formula, symmetry, functional, result, experimental value
orthorhombic Nb5Si2B, Fmmm, DFT-PBE, volumetric mass density 7.21 g/cm^3; E_compound − E_competing phases 27 meV atom⁻¹; E_coh 6.94 eV per atom; N(E_F) 0.24 per eV per atom, -
orthorhombic BaSc2Se4, Cmcm, DFT-r2SCAN, volumetric mass density 4.96 g/cm^3; E_compound − E_competing phases 39 meV atom⁻¹; E_coh 4.97 eV per atom, -
monoclinic W3AsTe5, C2/m, r2SCAN+rVV10, volumetric mass density 9.45 g/cm^3; E_compound − E_competing phases 48 meV atom⁻¹; E_coh 4.59 eV per atom; N(E_F) 0.31 per eV per atom, -
Ba3SrFe4O10, C2, DFT-r2SCAN, volumetric mass density 5.19 g/cm^3; E_compound − E_competing phases 36 meV atom⁻¹; E_coh 5.37 eV per atom, -
cubic TiNbV4, F-43m, DFT-PBE, volumetric mass density 6.34 g/cm^3; E_compound − E_competing phases 42 meV atom⁻¹; E_coh 5.62 eV per atom; N(E_F) 2.29 per eV per atom, -
tetragonal V2SbO6, P4_2/mnm, r2SCAN+U, volumetric mass density 5.57 g/cm^3; E_compound − E_competing phases -4 meV atom⁻¹, -
monoclinic HfTa3Te6, Cm, r2SCAN+rVV10, volumetric mass density 9.04 g/cm^3; E_compound − E_competing phases 77 meV atom⁻¹; E_coh 5.17 eV per atom; N(E_F) 0.22 per eV per atom, -
triclinic Nb3WO8, P1, DFT-r2SCAN, volumetric mass density 7.06 g/cm^3; E_compound − E_competing phases 59 meV atom⁻¹; E_coh 6.76 eV per atom; N(E_F) 0.33 per eV per atom, -
LiReN2, R-3m, r2SCAN+rVV10, volumetric mass density 10.06 g/cm^3; E_coh 5.51 eV per atom, -
Ce2Mg14Hg3, R-3m, DFT-PBE, volumetric mass density 4.57 g/cm^3; E_compound − E_competing phases 11 meV atom⁻¹; E_coh 1.71 eV per atom; N(E_F) 1.54 per eV per atom, -
triclinic K2Ba2W3O12, P1, DFT (LDA), volumetric mass density 5.07 g/cm^3, -
Cr3CN, Cmcm, DFT-r2SCAN, volumetric mass density 6.24 g/cm^3; E_compound − E_competing phases 131 meV atom⁻¹; E_coh 4.79 eV per atom; N(E_F) 0.30 per eV per atom, -
monoclinic K2Mn3S4, C2/m, r2SCAN+rVV10, volumetric mass density 3.01 g/cm^3; E_compound − E_competing phases 34 meV atom⁻¹; E_coh 3.99 eV per atom, "K2Mn3S4 (orthorhombic): density = 2.83 g/cm³ (single crystal, X-ray)"
trigonal LiMg2AlF8, P312, DFT-r2SCAN, volumetric mass density 3.24 g/cm^3; E_compound − E_competing phases 19 meV atom⁻¹; E_coh 5.04 eV per atom, -
hexagonal rubidium iodide, P6_3/mmc, rev-vdW-DF2, volumetric mass density 2.87 g/cm^3; E_compound − E_competing phases 91 meV atom⁻¹, "RbI (cubic, Fm-3m): density = 3.55 g/cm³ (298 K)"
Li2MgSnSe4, P2/m, r2SCAN+rVV10, volumetric mass density 4.80 g/cm^3; E_compound − E_competing phases 58 meV atom⁻¹; E_coh 3.45 eV per atom, Li2MgSnSe4 (orthorhombic): density = 3.867 g/cm³ (calculated from X-ray cell)
rhombohedral Ba3TaO4(AsO4), R3m, DFT-r2SCAN, volumetric mass density 6.10 g/cm^3; E_compound − E_competing phases 37 meV atom⁻¹; E_coh 5.92 eV per atom, -
cubic Rb2CoCl6, Fm-3m, r2SCAN+U+rVV10, volumetric mass density 3.26 g/cm^3; E_compound − E_competing phases 97 meV atom⁻¹; N(E_F) 0.71 per eV per atom, -
monoclinic Ni4AlSi, P2_1/m, DFT-r2SCAN, volumetric mass density 7.35 g/cm^3; E_compound − E_competing phases -4 meV atom⁻¹; E_coh 5.00 eV per atom; N(E_F) 0.35 per eV per atom, -
palmierite-type lead orthovanadate, -, r2SCAN+U, volumetric mass density 7.48 g/cm^3; E_compound − E_competing phases 22 meV atom⁻¹, -
tetragonal RbF·2H2O, P4mm, r2SCAN+rVV10, volumetric mass density 2.70 g/cm^3; E_coh 3.63 eV per atom, -
tetragonal Tb2Mg7Ru, P4/mmm, DFT-r2SCAN, volumetric mass density 4.28 g/cm^3; E_compound − E_competing phases 8 meV atom⁻¹; N(E_F) 0.28 per eV per atom, -
Na2Ni3O6, C2/m, r2SCAN+U, volumetric mass density 4.63 g/cm^3; E_compound − E_competing phases -7 meV atom⁻¹, -
Hf2TcOs, P4/mmm, DFT-r2SCAN, volumetric mass density 15.72 g/cm^3; E_coh 7.46 eV per atom; N(E_F) 0.669 per eV per atom, -
MAX-phase V2GeC, -, DFT-r2SCAN, volumetric mass density 6.60 g/cm^3; E_coh 5.75 eV per atom; N(E_F) 0.621 per eV per atom, density = 6.49 g/cm³ (theoretical density from lattice parameters)
trigonal Cs2SnGeBi2, P3m1, DFT-PBE, volumetric mass density 5.69 g/cm^3; E_compound − E_competing phases 53 meV atom⁻¹; E_coh 2.46 eV per atom; N(E_F) 0.02 per eV per atom, -
orthorhombic K3Ni2O4, Cmcm, r2SCAN+rVV10, volumetric mass density 3.54 g/cm^3; E_compound − E_competing phases -29 meV atom⁻¹; E_coh 4.10 eV per atom; N(E_F) 0.45 per eV per atom, -
B2 ZrOs, -, DFT-r2SCAN, volumetric mass density 13.33 g/cm^3; E_coh 7.53 eV per atom; N(E_F) 0.18 per eV per atom, -
orthorhombic GeVO4, Pmmm, r2SCAN+U, volumetric mass density 5.43 g/cm^3; E_compound − E_competing phases 11 meV atom⁻¹, -
rhombohedral Hf3Os5Ga2, R-3m, DFT-r2SCAN, volumetric mass density 17.10 g/cm^3; E_compound − E_competing phases 109 meV atom⁻¹; E_coh 6.97 eV per atom; N(E_F) 0.57 per eV per atom, -
tetragonal CaLa2Pt3Bi4, I-42d, DFT-r2SCAN, volumetric mass density 10.91 g/cm^3; E_compound − E_competing phases 52 meV atom⁻¹; E_coh 4.53 eV per atom; N(E_F) 0.86 per eV per atom, -
monoclinic gallium triiodide, P2_1/c, r2SCAN+D4, volumetric mass density 4.48 g/cm^3; E_compound − E_competing phases -132 meV atom⁻¹, "density = 4.5 g/cm³ (monoclinic, 298 K)"